Computed values

AgCuTi4 (P4/mmm, no. 123) by AM05 => formation enthalpy -0.1 eV/atom
BiPtTe (Pmn21, no. 31), +2.4% strain applied along the [001] axis by PBEsol => volume per atom 26 Å3/atom
NbSi (Fm-3m, no. 225) by r²SCAN+rVV10 => density of states within about 0.2 eV of the Fermi energy 0.642 states/eV per atom, average band velocity magnitude at EF 5.808 10⁵ m/s
PtS3TeZr (P3m1, no. 156), -0.5% (0001) biaxial strain by HSE06+D3(BJ) => calculated smallest valence-to-conduction band gap at the same k-point 0.941 eV, energy difference ΔE with respect to the unstrained lattice 0.580 meV/atom, avg. in-plane stress (+ = tension) -0.852 GPa
W3Ir (Pm-3n) by r2SCAN => volume per atom 16 Å3/atom
AuK (Cmcm, no. 63) by SOGGA11 => formation enthalpy 0.0 eV/atom
Ca4Cu (Pm-3m, no. 221) by PBEsol => density of states within about 0.2 eV of the Fermi energy 0.983 states/eV per atom, Voigt–Reuss–Hill shear modulus 13.11 GPa, VRH Young's modulus 33.20 GPa, C11 48.19 GPa, C12 11.41 GPa, C44 10.43 GPa
TaCuSe2 (P63mc) by r2SCAN => density of states within about 0.2 eV of the Fermi energy 0.039 states/eV per atom